Calculated properties

At the r2SCAN+rVV10 level, Bi₂LuLiCs₂ (Ibam, #72) shows a me* along c of 0.38 m_0, an electron effective mass along the a axis of 0.63 m_0 and an effective mass of electrons along the crystallographic b axis of 1.1 m_0.